Simulation summary

At the ωB97X-D3(BJ) level, the gas-phase protolysis WH(CH3O)Cp2 + CH3OH → W(CH3O)2Cp2 + H2 shows a R_W–H (reacting bond in reactant 1) of 1.69 Å, a MBO(W–H) for the reacting bond in the first reactant of 0.90, a Hirshfeld stockholder charge of the first reactant's tungsten atom of 0.33 e, a r(H-O) for the reacting bond of reactant 2 of 0.96 Å and a H-O Mayer BO (reacting bond, reactant 2) of 0.98.
According to HSE06 ΔSCF on r2SCAN+rVV10 geometries, a surface Al atom (bonded to 5 O, and to O of the adsorbate; 1.7 Å below the adsorbate-free surface's top heavy atom) beside intact adsorbed acetic acid on hydroxyl-covered α-Al₂O₃(1-102) bearing 4.1 bridging and 4.1 terminal OH per nm² (surface coverage 0.82 nm⁻²) (remark: a bond of the surface opens) has an aluminum 2p3/2 core-electron binding energy shift (ΔCEBE) from the same level in the substrate of -0.01 eV.
According to LC-ωPBE-D3(BJ)/SMD//B3LYP-D4 with no outer waters, [Ta(C₅H₇O₂)(OH)₄](aq) + C₅H₈O₂ ⇌ [TaO(C₅H₇O₂)₂(OH)](aq) + 2 H₂O (ligand, in any protonation state: acetylacetonate) (remark: not checked against measurements, and ωB97M-V/SMD's mean absolute error on binding constants is 9.3 log units) has a decadic logarithm of Keq at 25 °C of 0.0.
At the HSE06 level, O-site As (As_O) in m-zirconia (O site with 3 Zr ligands, mean bond length 2.09 Å, net spin moment 0 μB when the charge is +5 and 1 μB when it is +4, metastable geometry at charge +4) (remark: it has rearranged away from the named sites; one charge is never the lowest (negative U); such values missed their lab check) shows a reorganisation energy λ for q = +5, starting at the q = +4 equilibrium geometry of 1.08 eV, a mean number of phonons emitted (Huang–Rhys factor) on relaxing in charge state +5 from the charge +4 geometry of 27, an effective harmonic phonon energy of the q = +5 potential energy curve in the +5/+4 configuration coordinate diagram of 34 meV, a reorganisation energy λ for q = +4, starting at the q = +5 equilibrium geometry of 0.94 eV, a mean number of phonons emitted (Huang–Rhys factor) on relaxing in charge state +4 from the charge +5 geometry of 26 and an effective harmonic phonon energy of the q = +4 potential energy curve in the +5/+4 configuration coordinate diagram of 29 meV.
At the DD-PBE0 on HSE06 geometries level, the Ti–H complex (Ti_Hf–Hᵢ) in HfZrO₄ (HZO) (Pc) (polar orthorhombic phase, Hf and Zr in alternate (001) planes, charge -2, spin 1/2, about C1 symmetry, nucleus: Ti with 7 O at 2.05 to 2.51 Å, part of the defect and with the most spin) (remark: not checked against measurements) shows a nuclear quadrupole coupling constant CQ of ⁴⁷Ti of 47.8 MHz.
At the HSE06 level, Hf-site Be (Be_Hf) in monoclinic hafnium oxide (P2₁/c) (charge -1, spin 1/2, about C1 symmetry, nucleus: Hf with 7 O at 2.02 to 2.25 Å, 4.23 Å from the atom with the most spin) (remark: this charge is never the stable one; the isotropic part lacks core polarization) shows a ¹⁷⁷Hf isotropic hyperfine parameter a_iso of 30.3 MHz and a ¹⁷⁷Hf anisotropic hyperfine parameter b (A∥ = a + 2b) of 4.96 MHz.
According to r2SCAN, an O atom (bonded to 2 Ga and 1 Zn; 2.69 Å from the defect) at an O vacancy holding one H (charge +1; as H on metal; the missing O was bonded to 1 In and 2 Ga; nearest metals Ga at 1.8 Å, Ga at 1.9 Å, In at 2.4 Å, Ga at 3.2 Å and Ga at 3.5 Å) in amorphous mixed oxide of indium, gallium and zinc in the atomic proportions 1:4:1 (remark: such values missed their lab check; a learned potential made the glass) has a ¹⁷O quadrupole coupling constant (C_Q) of -5.11 MHz and a ηQ of 0.71.
At the LAK on r2SCAN geometries level, an H atom (neighbours Ga at 1.53 Å (which has 3 O), In at 2.29 Å (6 O); nearest O at 2.57 and 2.59 Å; H at 2.00 Å) at an O vacancy holding two H (charge 0; as two H on metals; the missing O was bonded to 1 In and 2 Ga; nearest metals Ga at 2.0 Å, Ga at 2.1 Å, In at 2.4 Å, In at 2.9 Å and Ga at 3.6 Å) in amorphous In-Ga oxide (In:Ga = 2:1) (remark: such values missed their lab check, which had only other elements; a learned potential made the glass) shows a C_Q (e²qQ/h) of ²H of 0.093 MHz and a ηQ of 0.24.